Computed values

formula; symmetry; system; method; result; observed
NbMnCo2; Fm-3m, no. 225; -; r2SCAN; formation energy -0.2 eV per atom; -
CuInSnS4; I-4, no. 82; neutral In vacancy defect, In-rich conditions; r2SCAN; formation energy 4.2 eV; -
β-PrZnPO; R-3m, no. 166; -; r2SCAN; volume 18 Å³ per atom; -
Ag2AlBS4; I-4, no. 82; -; DD-RSH-CAM with spin-orbit coupling; calculated excess of the least direct gap over the band gap by DD-RSH-CAM 0.19 eV; -
BaGa2SiS6; P1; -; r2SCAN; "density 3.55 g/cm³; energy above competing phases -13 meV/atom; cohesive energy 4.24 eV/atom"; BaGa2SiS6 (trigonal, R3): density 3.622 g/cm³ (calculated from lattice parameters, X-ray)
Ni5Ir4; I4/mmm, no. 139; (1 1 0) face; r2SCAN; surface energy 2.6 J/m²; -
Ag2InAlTe2Se2; C2, no. 5; (1 1 0) face; r2SCAN+rVV10; surface energy 0.4 J/m²; -
Ge2As2Te5; P-3m1, no. 164; -; optB86b-vdW; "density 6.29 g/cm³; energy above competing phases 6 meV/atom"; density 6.3 g/cm³ (trigonal, X-ray density)
bixbyite In2O3; -; interstitial Ge; the study of a defect (r2SCAN, against HSE06's band edges); "defect's formation energy in mid-gap, under the growth that favours it 0.25 eV; interstitial's formation energy in mid-gap, from its element 0.25 eV"; -
Zr4O; Pm-3m; (111) surface; r2SCAN; surface energy 1.8 J/m²; -
triclinic Gd2Si2O7; -; (0 0 1) face; HSE06, as a correction to r2SCAN; "electron affinity by HSE06 1.37 eV; ionisation energy by HSE06 7.78 eV"; -
Ho3GeSe2; Immm, no. 71; spin polarization neglected; r2SCAN+rVV10; "density 8.50 g/cm³; states at Fermi level 0.255 per eV per atom"; -
Y3ZnSi2; Pnma; -; r2SCAN; "shear modulus 53 GPa; Young's modulus 129 GPa"; -
Tb2Ir2In; C2/c, no. 15; (0 0 1) face; r2SCAN; surface energy 1.4 J/m²; -
LiCrSi2O6; C2/c, no. 15; neutral Cr vacancy defect, Cr-rich conditions; r2SCAN+U; formation energy 9.5 eV; -
ScNi2Si2; I4/mmm, no. 139; (1 1 2) face, sites: 2; RPA, on RPBE's structures; adsorption energy of CO in the RPA -1.27 eV; -
ScV3O9; P2_1, no. 4; -; r2SCAN+rVV10; bulk modulus 135 GPa; -
La3Pt5; P-62m, no. 189; (10-10) face; r2SCAN; work function 3.2 eV; -
AgCd2GaS4; I-42m, no. 121; (1 0 2) face; r2SCAN; ionization energy 5.9 eV; -
Pd16B3; C2/c, no. 15; interstitial S; r2SCAN; "binding energy of one added S atom -0.65 eV; volume that one added S atom takes up 18.9 Å³; change of the cell's net moment with one S atom added 0.00 μB"; -
Ag2MgSiTe4; I-4, no. 82; -; r2SCAN+rVV10; "density 5.26 g/cm³; energy above competing phases 18 meV/atom; cohesive energy 3.18 eV/atom"; -
UFe3B2; P6/mmm, no. 191; -; r2SCAN; "shear modulus 93 GPa; Young's modulus 241 GPa"; -
HfPtZn2; Fm-3m, no. 225; (1 1 0) face; r2SCAN; work function 4.5 eV; -
Ag2TaNbO6; P4/mmm, no. 123; (1 1 0) face; r2SCAN; surface energy 1.0 J/m²; -